Gd<sub>3</sub>Si<sub>5</sub>/InAlAs<sub>2</sub>(001) metal-semiconductor junction by r²SCAN -> interfacial energy 0.0652 J/m^2
AlFe<sub>3</sub>Mn<sub>4</sub> (#71) by r²SCAN -> V/N 12.7 Å³/atom
hexagonal CuAlO<sub>2</sub>(10-10)/MgAl<sub>2</sub>O<sub>4</sub>(100) interface by r2SCAN+rVV10 -> minimum atom–atom distance between film and substrate 1.81 Å
Pm-3m Ba3SnO(110) on R3m MoS2(0001) by r2SCAN+rVV10 with HSE06 band edges (remark: this method failed a lab check: a barrier's change between two metals on one substrate) -> n-type SBH 0.338 eV, p-type SBH 1.07 eV
Pbcn BiVO4(010) on P42/nmc HfO2(001) by r2SCAN+rVV10 -> ideal work of separation 2.00 J/m^2, minimum atom–atom distance between film and substrate 2.25 Å, dipole-induced potential shift at the interface -0.468 eV
Al(100)/La<sub>2</sub>Si<sub>2</sub>O<sub>7</sub>(100) interface by r2SCAN+rVV10 (remark: this method failed a lab check: work of separation) -> ideal work of separation 0.418 J/m^2
ZnCN<sub>2</sub> (#122) by r²SCAN -> ΔH<sub>f</sub> -0.15 eV/atom
Pa-3 PtP2(110) on P42/mnm SnO2(100) by r2SCAN+rVV10 -> ideal work of separation 1.60 J/m^2, minimum atom–atom distance between film and substrate 1.57 Å, dipole-induced potential shift at the interface -1.28 eV
RbSmSe<sub>2</sub>(10-14)/Li<sub>3</sub>NbO<sub>4</sub>(110) interface by r2SCAN+rVV10 -> ideal work of separation 0.609 J/m^2, minimum atom–atom distance between film and substrate 2.33 Å, dipole-induced potential shift at the interface 0.115 eV
TaO<sub>2</sub>(100)/InGaZnO<sub>4</sub>(11-20) interface by r2SCAN+rVV10 (remark: this method failed a lab check: work of separation) -> ideal work of separation 1.31 J/m^2
monolayer Mo<sub>0.5</sub>W<sub>0.5</sub>Se<sub>2</sub> stacked on monolayer MoTe<sub>2</sub> by r2SCAN+rVV10 -> E<sub>b</sub> 17.2 meV Å⁻², interlayer spacing 3.72 Å, interface dipole (ID) 0.0441 eV
Fm-3m PbS(100) on P4/n SrBr2(001) by r2SCAN+rVV10 -> ideal work of separation 0.290 J/m^2, minimum atom–atom distance between film and substrate 3.08 Å, dipole-induced potential shift at the interface -0.401 eV